{"compound": "adsorbate-free W (110) facet", "system": "surface W atom (bonded to 10 W, and to 2 C and Ni of the adsorbate; level with the adsorbate-free surface's top heavy atom) beside the adsorbed product of the step Ni(CO)4 → Ni(CO)3* + CO*, coverage 0.88 per nm²", "method": "RPBE ΔSCF on r2SCAN+rVV10 geometries", "remark": "its lab check passed, but had no case like this; the product may have lower forms", "BE(W 4f7/2) relative to the Fermi edge with single-line experimental calibration [eV]": 31.14, "XPS chemical shift of W 4f7/2 from the substrate component [eV]": -0.26}
{"compound": "Ru(0001)-p(2×2)-O (θ = 1/4, hcp sites)", "system": "W atom (in F5W; bonded to 5 F, and to O of the surface) of the adsorbed product of the step WF6 → WF5* + F*, coverage 0.99 per nm²", "method": "RPBE ΔSCF on r2SCAN+rVV10 geometries", "remark": "its lab check passed, but had no case like this; its calibration, in a metal, may not carry over; the product may have lower forms; less sure for a transition metal in a compound", "BE(W 4f7/2) relative to the Fermi edge with single-line experimental calibration [eV]": 34.32}
{"compound": "α-cristobalite SiO2(101) with 4.9 single silanols per nm²", "system": "W atom (in C2H5Cl3W; bonded to C and 3 Cl, and to O of the surface) of the adsorbed product of the step O-WCl4* + BEt3 → O-WEtCl3* + BEt2Cl (earlier: WCl5 binds at O-H and loses Cl as HCl), coverage 0.61 per nm²", "method": "r2SCAN ΔSCF on r2SCAN+rVV10 geometries", "remark": "its lab check passed, but had no case like this; its calibration, in a metal, may not carry over; the product may have lower forms; about the mean of a spin-split line; less sure for a transition metal in a compound", "W 4f7/2 core ionization energy (relative to the vacuum level of the surface with no adsorbate, calibrated using one experimental peak) [eV]": 40.74}
{"compound": "Al2O3 (amorphous) between the (110) faces of two tungsten electrodes", "system": "mean line of the regular W atoms inside the electrode in a stack", "method": "LAK ΔSCF on r2SCAN geometries", "remark": "one small model of the interface; the stack has a lower, rebuilt form", "W 4f7/2 XPS peak position in binding energy (EF = 0, calibrated to one measured peak) [eV]": 31.18}